## 8H-SiC, input structure: variant 2 in space group P63mc
GFN1-xTB (tight binding) results
E − E(P63mc, form 1): -3.52 meV per atom

## tetragonal TiSiC₂ in P4̄m2, No. 115
PBEsol results
remark: doubtful: the gap is so narrow that the bands may be inverted
hole effective mass (harmonic mean over directions): 0.740 m0

## trigonal VTaC in P3m1, No. 156
PET-MAD-S 1.6 (machine-learned potential) results
ΔEf: -0.6 eV per atom

## LuTiN2 in P4/mmm
PET-OMAD-S (machine-learned potential) results
mean atomic volume: 11 Å^3/atom

## wurtzite MgSe in P63mc, +1% biaxial strain in the (0001) plane
PBEsol results
CBM effective mass: 0.19 m0

## TiAl3-type Ni₃Ta
EAM (force field) results
single-crystal elastic constant C44: 108.9 GPa
VRH Poisson's ratio: 0.325
aggregate compressional wave velocity VP: 5.172 km s⁻¹
polycrystalline transverse sound velocity: 2.632 km s⁻¹
Debye temperature from elastic constants: 385.1 K

## SiTaC2 in R-3m
PBEsol results
lowest zone-center optical phonon frequency (negative if imaginary): 159.8 cm-1
ρab (phonon-limited, 300 K): 18.28 μΩ cm
phonon-limited resistivity along the c axis at 300 K: 14.36 μΩ cm
λ: 0.510
electronic mean free path at T = 300 K: 6.963 nm

## TiRuCN in P4/mmm, on the lattice of TiHfCN
PBEsol results
mean NN distance: 2.198 Å
average distance from the Ru site to its 6 nearest neighbors: 2.207 Å